Calculated properties

Calculations on an isolated sheet of InBi2SbTe6 with DFT (PBE) (remark: doubtful) yield an electron affinity χ of 4.56 eV.
With WC, we obtain for a sheet of PbO an electron affinity χ of 2.02 eV.
With DFT (PBE), we obtain for a sheet of MnNiP2S6 an electron affinity χ of 5.11 eV.
Calculations on an isolated sheet of indium(I) bromide (InBr) with revPBE yield an electron affinity χ of 2.48 eV.
Calculations on an isolated sheet of zinc chloride (ZnCl2) with HSE06@PBE yield an electron affinity χ of 2.77 eV.
Calculations on an isolated sheet of MoSSe with PBE+SOC (remark: doubtful) yield an electron affinity χ of 4.34 eV.
With r2SCAN meta-GGA, we obtain for an isolated sheet of tungsten diselenide (WSe2) an electron affinity χ of 3.69 eV.
Calculations on an isolated sheet of In2ClBr with r2SCAN meta-GGA (remark: doubtful) yield an electron affinity χ of 2.46 eV.
With DFT (PBEsol), we obtain for an isolated sheet of MoWO6 (biaxially strained in plane by -1.5%) (remark: doubtful) an electron affinity χ of 7.23 eV.
With HSE06@PBE, we obtain for an isolated sheet of GeSb2Se2Te2 (remark: doubtful) an electron affinity χ of 5.30 eV.
With DFT (PBE), we obtain for an isolated sheet of Bi2MnTe4 an electron affinity χ of 4.05 eV.
With optB86b-vdW, we obtain for a sheet of In4TeSeS2 (+2% uniaxial strain in its plane, at right angles to a shortest lattice vector) (remark: doubtful) an electron affinity χ of 4.76 eV.
With LAK, we obtain for an isolated sheet of GeBi2Te4 (remark: doubtful) an electron affinity χ of 4.38 eV.
With HSE06 hybrid DFT, we obtain for a sheet of BiSb3Te6 (+1% biaxial strain in its plane) an electron affinity χ of 4.32 eV.
With HSE06@PBE, we obtain for an isolated sheet of Zr2SSe3 an electron affinity χ of 5.17 eV.
With LAK, we obtain for an isolated sheet of tungsten ditelluride (WTe2) (biaxially strained in plane by +0.8%) an electron affinity χ of 3.73 eV.
With DFT (PBE), we obtain for an isolated sheet of CdCaCl4 an electron affinity χ of 4.03 eV.
Calculations on an isolated sheet of Ga4SeS3 with DFT-LDA (remark: doubtful) yield an electron affinity χ of 4.02 eV.
Calculations on an isolated sheet of MoWS4 with r2SCAN meta-GGA yield an electron affinity χ of 4.25 eV.
Calculations on an isolated sheet of copper(I) chloride (CuCl) with DFT-LDA yield an electron affinity χ of 4.17 eV.
Calculations on an isolated sheet of Sb3GaSe2Te4 with DFT (PBE) yield an electron affinity χ of 4.31 eV.
Calculations on a sheet of BiNbS2Se2 (+3% biaxial strain in its plane) with DFT (PBE) (remark: doubtful) yield an electron affinity χ of 5.14 eV.
With DFT (PBE), we obtain for an isolated sheet of TiSn2S6 an electron affinity χ of 6.26 eV.
With DFT (PBEsol), we obtain for an isolated sheet of molybdenum trisulfide (MoS3) an electron affinity χ of 5.39 eV.
With DFT (PBEsol), we obtain for a sheet of Sb4Se3Te3 (+1.5% biaxial strain in its plane) an electron affinity χ of 5.10 eV.
Calculations on a sheet of In3GaSe4 (+4.8% uniaxial strain in its plane, at right angles to a shortest lattice vector) with MS2 yield an electron affinity χ of 4.65 eV.
Calculations on an isolated sheet of BiSbTe3 (biaxially strained in plane by -1.5%) with PBE+D3(BJ) yield an electron affinity χ of 4.05 eV.
Calculations on an isolated sheet of Zn2NBr (biaxially strained in plane by -2%) with HSE06@PBE (remark: doubtful) yield an electron affinity χ of 3.26 eV.
Calculations on an isolated sheet of ZnCd2Cl6 (biaxially strained in plane by +1.2%) with PBE+D3 yield an electron affinity χ of 4.03 eV.
Calculations on an isolated sheet of hafnium oxide (HfO2) with HSE03 yield an electron affinity χ of 2.62 eV.
With MS2, we obtain for an isolated sheet of BiSbSe3 an electron affinity χ of 5.04 eV.
With PW91, we obtain for an isolated sheet of ScSbSe2Te (remark: doubtful) an electron affinity χ of 4.18 eV.